Calculated properties

Calculations on AlInP2 (P-4m2) with r²SCAN (remark: doubtful: it includes the strain energy of another functional's geometry) yield a ΔH_mix relative to AlP (F-43m) and InP (F-43m) of 13.30 meV per atom.
Calculations on Al3InP4 (P-43m) with WC (remark: doubtful: it includes the strain energy of another functional's geometry) yield a ΔH_mix relative to AlP (F-43m) and InP (F-43m) of 8.099 meV per atom.